DFT results

SevenNet-l3i5 (machine-learned potential) run on KYF₄ (R-3m), (11-20) face, film 10.1 angstroms in thickness finished: E_surf = 0.42 J/m²